HSE06 on r²SCAN geometries run on amorphous InGaZnO4 of low density (5.24 g/cm³), O atom (bonded to 1 In and 2 Ga; 3.44 Å from the defect) at an O vacancy (charge 0; the missing O was bonded to 2 Ga and 1 Zn; nearest metals Zn at 1.5 Å, Ga at 1.5 Å, Ga at 2.6 Å, In at 3.3 Å and In at 3.8 Å) (remark: such values missed their lab check; a learned potential made the glass; includes a lasting rearrangement of the glass) finished: C_Q(¹⁷O) = 3.18 MHz
LAK on r²SCAN geometries run on amorphous In-Ga-Zn oxide (In:Ga:Zn = 3:1:1), O atom (bonded to 1 In and 2 Ga at 1.86 to 2.28 Å), defect-free, quenched sample 1 (remark: such values missed their lab check; a learned potential made the glass) finished: C_Q(¹⁷O) = 4.97 MHz
LAK on r²SCAN geometries run on amorphous multicomponent oxide with In, Ga and Zn cations in a mole ratio of 2:2:1, O atom (bonded to 1 In, 1 Ga and 1 Zn at 1.81 to 2.20 Å), defect-free, quenched sample 3 (remark: such values missed their lab check; a learned potential made the glass) finished: C_Q(¹⁷O) = 5.07 MHz
LAK on r²SCAN geometries run on amorphous multicomponent oxide with In, Ga and Zn cations in a mole ratio of 3:1:2, O atom (bonded to 2 In and 2 Zn; 3.64 Å from the defect) at an O vacancy (charge 0; the missing O was bonded to 4 In; nearest metals In at 1.7 Å, In at 2.1 Å, In at 2.2 Å, In at 2.4 Å and Ga at 3.4 Å) (remark: such values missed their lab check; a learned potential made the glass; includes a lasting rearrangement of the glass) finished: C_Q(¹⁷O) = 2.10 MHz
HSE06 on r²SCAN geometries run on amorphous multicomponent oxide with In, Ga and Zn cations in a mole ratio of 1:3:2, O atom (bonded to 1 In, 1 Ga and 1 Zn; to 1 In, 1 Ga and 2 Zn without the defect; 1.61 Å from the defect) at interstitial H (charge +1; as a hydroxyl; nearest metals Zn at 2.2 Å, Zn at 2.4 Å, Ga at 2.4 Å, Zn at 2.5 Å and Zn at 2.5 Å) (remark: such values missed their lab check; a learned potential made the glass; the sign means little, as η is near 1) finished: C_Q(¹⁷O) = 4.14 MHz